Formula; System; Theory; Remark; Si-Si bond length (min) [Å]; Longest Si–Si bond [Å]; Minimum bond distance r_min(Si–Ti) [Å]; Longest Si-Ti bond distance [Å]; Substrate–adsorbate bond distance d(Si–N) [Å]
bare, unpassivated (001) surface of the C54 polymorph of TiSi2; "surface Si atom (bonded to 2 Si and 2 Ti, and to N of the adsorbate; 0.2 Å above the adsorbate-free surface's top heavy atom) beside intact adsorbed N2, coverage 0.64 per nm²"; r²SCAN+rVV10; "the thin slab distorts; the surface is metastable, as it has a lower form; a bond of the surface opens"; 2.42; 2.46; 2.49; 3.10; 1.77